DFT results

## hydroxylated monoclinic HfO2 (-111) with terminal and bridging OH densities of 2.3 and 2.3 nm⁻² respectively, reaction O-H* + AsCl3 → O-AsCl2* + HCl (first ligand exchange), 1.31 nm² surface cell
HSE06-D3(BJ)//r²SCAN+rVV10 results
remark: the reference surface relaxed to a lower form; the surface rearranged as it relaxed
lowest unoccupied level of the slab (after the step, with any gaseous product gone, relative to vacuum): -2.77 eV

## chlorine-passivated Si(100)-2×1 surface with one chlorine atom on each dimer atom, etch step (*Si)2(*SiCl)Si• + PF5(g) → (*Si)2(*SiCl)SiF + PF4(g) (the dangling bond taking F from PF5), 1.18 nm² supercell
HSE06-D3(BJ)//r²SCAN+rVV10 results
remark: its k-points omit Γ, so the gap may be too wide
lowest unoccupied level of the slab (after the step, with any gaseous product gone, relative to vacuum): -4.66 eV

## Ge(111) with a single hydrogen atom chemisorbed on each first-layer germanium atom, etch step (*Ge)GeHCl2 → *GeH + GeCl2(g) (GeCl2 leaving), 1.25 nm² supercell
HSE06-D3(BJ)//r²SCAN+rVV10 results
remark: its k-points omit Γ, so the gap may be too wide
lowest unoccupied level of the slab (after the step, with any gaseous product gone, relative to vacuum): -3.05 eV

## β-Si3N4(0001) with 6.0 NH2 and 6.0 NH per nm², reaction N-H* + AlHMe2 → N-AlMe2* + H2 (first ligand exchange), 1.50 nm² cell
HSE06-D3(BJ)//r²SCAN+rVV10 results
lowest unoccupied level of the slab (after the step, with any gaseous product gone, relative to vacuum): -0.88 eV

## α-cristobalite SiO2(101) surface with 4.9 single silanol groups/nm², reaction O-AlMe2* + MeOH → O-AlMe(OMe)* + CH4 (co-reactant's ligand exchange; following O-H* + AlMe3 → O-AlMe2* + CH4; the grafted Al is bonded to one O and one OH of the surface), 1.63 nm² surface cell
HSE06-D3(BJ)//r²SCAN+rVV10 results
lowest unoccupied level of the slab (after the step, with any gaseous product gone, relative to vacuum): -1.12 eV